First-principles data

- LiAgNb2N3F3 (space group C2): r2SCAN meta-GGA volume per atom 12.8 Å³/atom